First-principles data

With r2SCAN+rVV10, we obtain for the etch step SF6(g) → F (on 1 Ti) + SF5 (on 1 O) (SF6 breaking its S-F bond) on bare anatase TiO2(101) (1.16 nm² cell) a Bader charge of the reacting Ti atom at the transition state of 2.38 e, a Bader charge of the reacting O atom at the transition state of -1.04 e, a Bader charge of the reacting S atom at the transition state of 3.91 e and a Bader charge of the reacting F atom at the transition state of -0.65 e.

Calculations on substitutional S on the C site at the C-core 90° Shockley partial in the basal plane of SiC [No. 186] (4H polytype, Burgers vector 1/3⟨1-100⟩, line along ⟨11-20⟩, glide plane (0001), core structure: glide set, with the double-period reconstruction, one defect per 12.3 Å of line) with HSE06 on r2SCAN geometries (remark: the same calculation in r2SCAN missed its lab check in Si; the clean core has a lower form, which was corrected for) yield a binding energy to the dislocation (positive if they attract, Fermi level 0.49 eV above the valence band) of 0.97 eV and a binding energy to the dislocation (positive if they attract, Fermi level 2.91 eV above the valence band) of 3.23 eV.

Calculations on one Ne atom in carbon-doped oxide (SiCOH) with two CH3 for every three Si (amorphous Si27C18O45H54 model) (lowest-energy site in one cell, centered 2.25 Å from the nearest atom of the pristine glass, shortest contact Ne–H 2.54 Å) with PBE0-D3(BJ) on r2SCAN+rVV10 geometries (remark: not checked against measurements; the glass is a bond-switching model) yield a solution energy (from the free gas, negative if bound) of -0.06 eV.

With HSE06, we obtain for antisite Ga on the Zn sublattice next to a N-for-O substitution in indium gallium zinc oxide InGaZnO4 [No. 10] (cation-ordered structure, lowest-energy configuration for each charge state) (remark: the supercell may bias an open shell's anisotropy; not checked against measurements) a slope of the formation energy with tensile biaxial strain in the (001) plane (charge +1, Fermi level at the valence band top) of 98 meV/% and a slope of the formation energy with tensile strain under uniaxial stress along [100] (charge +1, Fermi level at the valence band top) of 29 meV/%.

Calculations on an H atom (neighbours Ga at 1.64 Å (which has 4 O), Ga at 1.79 Å (4 O); nearest O at 2.51 and 2.60 Å) at an O vacancy holding two H (charge +2; as one H on metal and a hydroxyl; the missing O was bonded to 3 Ga; nearest metals Ga at 1.8 Å, Ga at 1.8 Å, Ga at 2.6 Å, Ga at 3.1 Å and Ga at 3.5 Å) in Ga2O3 (amorphous) with r2SCAN (remark: such values missed their lab check, which had only other elements; a learned potential made the glass) yield a quadrupole coupling C_Q of ²H of 0.086 MHz and a field-gradient asymmetry η of 0.16.

With RPBE-D3(0) on r2SCAN+rVV10 geometries, we obtain for a single Ne atom on a freestanding h-BN monolayer with one N vacancy (the relaxed defect's two sides differ, and one is called the upper) (remark: r2SCAN+rVV10 missed its lab check on the few such cases measured) an adsorption energy (in its physisorption well on the upper side, negative if bound) of -0.036 eV.

With r2SCAN+rVV10, we obtain for a neutral As atom on P's site in clean InP(001)-2×4 with mixed dimers (2.77 nm² cell) a mean length of the As atom's bonds to the host (in the top atomic layer) of 2.65 Å, a mean length of the As atom's bonds to the host (in the third atomic layer) of 2.68 Å, a mean length of the As atom's bonds to the host (in the fifth atomic layer) of 2.63 Å and a mean length of the As atom's bonds to the host (in the seventh atomic layer) of 2.62 Å.

With r2SCAN on HSE06 geometries, we obtain for a Cr-for-Si substitution in alpha-quartz SiO2 [No. 154] (charge -2, spin 2, about C2 symmetry, nucleus: O with 2 Si at 1.59 to 1.64 Å, 4.34 Å from the atom with the most spin, mean of 2 alike) a quadrupole coupling eQVzz/h of ¹⁷O of -4.58 MHz and a net spin on the atom (in its Voronoi cell) of 0.003 electrons.

With r2SCAN+rVV10//rev-vdW-DF2, we obtain for CH3N(CH3)CH2C(CH3)(O)O* dissociation to CH3N(CH3)CHC(CH3)(O)O* + H* at the (111) surface of copper (remark: not checked against measurements) a reaction energy (each species adsorbed separately) of 0.76 eV.

Calculations on the splitting of the silicon model compound Si(OH)3-SiH2OH at the Si-Si bond by the F⁻ anion in water (1 M etchant, 3 more waters treated explicitly, associative channel) with r2SCAN-D4/SMD//B3LYP-D4 (remark: this method missed its lab check; a lower path may exist) yield a Gibbs energy barrier at 25 °C (largest rise from the reactants or any minimum reached first) of 60.1 kJ/mol and a log10 of the Eyring rate per bond in s⁻¹ (25 °C, 1 mol/L of etchant) of 2.3.

With BEEF-vdW on rescaled rev-vdW-DF2 geometries, we obtain for substitutional C at the Si site 3.3 Å below the Ni/Si-terminated NiSi(010) surface (b < a < c setting) (remark: the same calculation in rev-vdW-DF2 missed its lab check on pure metals) a substitution energy (C taken from gaseous CH4 minus 2 H2, Si returned to solid Si) of 4.28 eV and a segregation energy (from the like site 5.0 Å deep, negative if this site is favored) of 0.02 eV.

With RPBE + transition-state theory with r2SCAN vibrations, we obtain for the Si vacancy on the Si/Ta-terminated (110) surface of CuAl2-type Ta2Si (bulk-truncated surface, most stable termination) (remark: the same calculation in r2SCAN missed its lab check on pure metals' adatoms; its lowest form is Ta vacancy plus Ta on Si's site; this ideal face wouldn't be stable in equilibrium) a log10 of the defect's own diffusion coefficient in cm²/s at 300 °C (along [001]) of -9.4, a log10 of the surface mass-transport diffusivity δD in cm³/s at 100 °C (along [001], stoichiometric crystal) of -38.5, a log10 of the surface mass-transport diffusivity δD in cm³/s at 300 °C (along [001], stoichiometric crystal) of -28.5 and a log10 of the surface mass-transport diffusivity δD in cm³/s at 400 °C (along [001], stoichiometric crystal) of -25.7.